Computed values

When a pair made of a vanadium atom occupying a silicon lattice site and a carbon-on-silicon antisite defect in 4H-SiC (4H polytype, charge -1, spin 1, on the quasi-cubic site of Si and the quasi-cubic site of Si, about C1 symmetry, nucleus: Si with 4 C at 1.85 to 1.91 Å, 3.17 Å from the atom with the most spin) is calculated with hybrid DFT (HSE06) (remark: the isotropic part lacks core polarization), the ²⁹Si HFC A_xx (principal value of smallest magnitude) is -13.3 MHz, the middle principal silicon-29 HFC value by magnitude is -13.5 MHz and the largest-magnitude principal component of A(²⁹Si) is -15.8 MHz. We ran hybrid DFT (HSE06) on S on Si's site next to interstitial N in diamond cubic Si [Fd-3m] (charge 0, spin 1/2, about Cs symmetry, nucleus: Si with 4 Si at 2.35 to 2.36 Å, 3.87 Å from the atom with the most spin) (remark: the cell is far too small for this state; the isotropic part lacks core polarization) and found that its ²⁹Si HFC A_xx (principal value of smallest magnitude) is -21.4 MHz, its middle principal silicon-29 HFC value by magnitude is -21.7 MHz and its largest-magnitude principal component of A(²⁹Si) is -23.7 MHz.